Within r2SCAN+rVV10 on rescaled rev-vdW-DF2 geometries, one platinum atom incorporated on the molybdenum sublattice of Mo3Si at 0.6 Å below the silicon-terminated (110) face (remark: the same calculation in rev-vdW-DF2 missed its lab check on pure metals) is found to have a reaction energy ΔE for host + Pt(s) → Pt-substituted host + Mo(s) of -0.27 eV and an E_segr from a like site at 4.1 Å depth to this site (negative if exothermic) of -1.43 eV.
Within r2SCAN+rVV10 on rescaled rev-vdW-DF2 geometries, Al-doped Mo(111) (one substitutional dopant, site 2.5 Å below the surface) (remark: the same calculation in rev-vdW-DF2 missed its lab check on pure metals) is found to have a reaction energy ΔE for host + Al(s) → Al-substituted host + Mo(s) of -0.11 eV and an E_segr from a like site at 5.2 Å depth to this site (negative if exothermic) of 0.00 eV.
Within BEEF-vdW on rescaled rev-vdW-DF2 geometries, Ag-doped Ru(0001) (one substitutional dopant, site 4.2 Å below the surface) (remark: the same calculation in rev-vdW-DF2 missed its lab check on pure metals) is found to have a reaction energy ΔE for host + Ag(s) → Ag-substituted host + Ru(s) of 1.77 eV.
a single Sb_Rh defect on a site 0.7 Å under the stepped (211) surface of Rh was studied in RPBE on rescaled rev-vdW-DF2 geometries (remark: the same calculation in rev-vdW-DF2 missed its lab check on pure metals), where its substitutional incorporation energy (Sb source: gaseous SbH3 minus 3/2 H2, Rh sink: crystalline Rh) equals -2.84 eV and its E_segr from a like site at 4.5 Å depth to this site (negative if exothermic) equals -1.64 eV.
Within r2SCAN+rVV10 on rescaled rev-vdW-DF2 geometries, N substituting for one Si atom at a depth of 4.9 Å in Ni/Si-terminated NiSi(111) (axes b < a < c) (remark: the same calculation in rev-vdW-DF2 missed its lab check on pure metals) is found to have a substitutional incorporation energy (N source: gaseous NH3 minus 3/2 H2, Si sink: crystalline Si) of 4.04 eV.
Si_Al in RuAl(100) (Al-terminated, top-plane site) was studied in rev-vdW-DF2 (remark: this method missed its lab check on pure metals), where its reaction energy ΔE for host + Si(s) → Si-substituted host + Al(s) equals 0.12 eV and its E_segr from a like site at 5.8 Å depth to this site (negative if exothermic) equals 0.48 eV.
O_Ti in C49-TiSi2(021) (Si termination, site depth 1.3 Å) (axes a < c < b, O relaxes off the site) was studied in BEEF-vdW on rescaled rev-vdW-DF2 geometries (remark: the same calculation in rev-vdW-DF2 missed its lab check on pure metals; the real surface would probably be partly covered by its own adatoms), where its formation energy of substitutional O on the Ti site relative to H2O(g) − H2(g) and Ti(s) equals 1.87 eV and its E_segr from a like site at 4.5 Å depth to this site (negative if exothermic) equals -1.75 eV.
Within r2SCAN+rVV10 on rescaled rev-vdW-DF2 geometries, the (112) slab of tetragonal MoSi2 with one N atom substituted at the Mo site 1.1 Å below its Si-terminated surface (N relaxes off the site) (remark: the same calculation in rev-vdW-DF2 missed its lab check on pure metals) is found to have a substitutional incorporation energy (N source: gaseous NH3 minus 3/2 H2, Mo sink: crystalline Mo) of 3.22 eV and an E_segr from a like site at 5.0 Å depth to this site (negative if exothermic) of -2.09 eV.
Within r2SCAN+rVV10 on rescaled rev-vdW-DF2 geometries, N in place of one Si atom in the top plane of the Co/Si-terminated CoSi(100) surface (N relaxes off the site) (remark: the same calculation in rev-vdW-DF2 missed its lab check on pure metals; the slab may have a lower magnetic state; the clean slab may be magnetic) is found to have a substitutional incorporation energy (N source: gaseous NH3 minus 3/2 H2, Si sink: crystalline Si) of 2.98 eV.
In-doped W(100) (one substitutional dopant, site 1.5 Å below the surface) was studied in rev-vdW-DF2 (remark: this method missed its lab check on pure metals), where its substitutional incorporation energy (In source: gaseous InH3 minus 3/2 H2, W sink: crystalline W) equals -0.70 eV and its E_segr from a like site at 4.6 Å depth to this site (negative if exothermic) equals -0.85 eV.
Ag-doped Ir(111) (one substitutional dopant, site 4.4 Å below the surface) was studied in rev-vdW-DF2 (remark: this method missed its lab check on pure metals), where its reaction energy ΔE for host + Ag(s) → Ag-substituted host + Ir(s) equals 1.53 eV.
the MnP-type RhSi(011) slab with one N-for-Si substitution 4.2 Å from its Si-terminated surface (axes b < a < c, N relaxes off the site) was studied in BEEF-vdW on rescaled rev-vdW-DF2 geometries (remark: the same calculation in rev-vdW-DF2 missed its lab check on pure metals), where its substitutional incorporation energy (N source: gaseous NH3 minus 3/2 H2, Si sink: crystalline Si) equals 4.54 eV.
C-substituted TaSi2(10-12) (Si-terminated, one Si → C, site depth 4.2 Å) was studied in rev-vdW-DF2 (remark: this method missed its lab check on pure metals), where its reaction energy for C substitution on the Si site, consuming CH4(g) and producing 2 H2(g) and Si(s) equals 4.09 eV.
Within rev-vdW-DF2, F in place of one Ni atom 2.1 Å below the Al/Ni-terminated NiAl(110) surface (remark: this method missed its lab check on pure metals) is found to have a substitution energy with F referenced to HF(g) − ½ H2(g) and Ni to ferromagnetic bulk Ni of 1.57 eV and an E_segr from a like site at 4.2 Å depth to this site (negative if exothermic) of -0.05 eV.
a substitutional S atom in the top layer of Cu(111) was studied in RPBE on rescaled rev-vdW-DF2 geometries (remark: the same calculation in rev-vdW-DF2 missed its lab check on pure metals), where its formation energy of substitutional S on the Cu site relative to H2S(g) − H2(g) and Cu(s) equals -0.15 eV and its E_segr from a like site at 4.1 Å depth to this site (negative if exothermic) equals -1.25 eV.
Within rev-vdW-DF2, Ni in place of one Si atom 3.1 Å below the Ni-terminated δ-Ni2Si(100) surface (axes b < a < c) (remark: this method missed its lab check on pure metals; the clean slab may be magnetic) is found to have a substitution energy relative to bulk Si and ferromagnetic bulk Ni of 2.07 eV.
Within rev-vdW-DF2, Sn in place of one Si atom 3.8 Å below the Co/Si-terminated CoSi2(110) surface (remark: this method missed its lab check on pure metals) is found to have a substitution energy E_sub (Sn from solid α-Sn, Si to solid Si) of 1.63 eV.